B3LYP-D4/C-PCM with no outer waters gives aqueous [Sn(C2H3O2)(OH)3(H2O)2] (distorted octahedral, singlet, ligand bound by 1 carboxyl O; ligand, in any protonation state: acetate) a Sn–O(carboxyl) bond length of 2.112 angstrom, a tin–hydroxide bond length of 2.021 angstrom, a distance from Sn to the nearest coordinated water oxygen of 2.204 angstrom and a longest Sn–O(H2O) bond of 2.279 angstrom.